w-BAs by PET-OMAD-S (machine-learned potential) -> lowest optical phonon at the zone centre (negative if imaginary) 115.5 cm⁻¹
Fe₄Ta₂O₉ (P3̄c1, #165), under biaxial strain of -0.75% in the (0001) plane by DFT (PBE) -> density of states within about 0.4 eV of the Fermi level 0.533 states/eV per atom, spin polarisation near the Fermi level -99.77 %, largest spin moment on one atom 3.599 μB, energy relative to the unstrained cell 1.067 meV/atom, mean in-plane stress, positive in tension -1.864 GPa
MoFeB8 (C2/m), -2.25% uniaxial strain along [010] by revPBE -> calculated band gap 0.00 eV
WMoS₄, 2D form by DFT (PBEsol) -> electron affinity 4.04 eV
NaAgF₂ (P3m1, #156) by PET-MAD-S 1.6 (machine-learned potential) -> energy of formation -2.06 eV per atom
MnFePdNi₅ (P4/mmm, #123) by DFT-LDA -> density of states within about 0.2 eV of the Fermi level 0.847 states/eV per atom, spin polarisation near the Fermi level -25.66 %, largest spin moment on one atom 2.988 μB
simple cubic As by DFT (r2SCAN) -> density 6.277 g/cm³, mean distance to the nearest neighbour 2.706 Å, lattice constant a 2.706 Å, mean distance from the As site to its 6 nearest neighbours 2.706 Å [measured: As (grey, trigonal, R-3m): density 5.73 g/cm³ (298 K)]
InGaPAs (R3m, #160), in the InAlPAs lattice by DFT (PBEsol) -> mean distance to the nearest neighbour 2.428 Å, mean distance from the Ga site to its 4 nearest neighbours 2.452 Å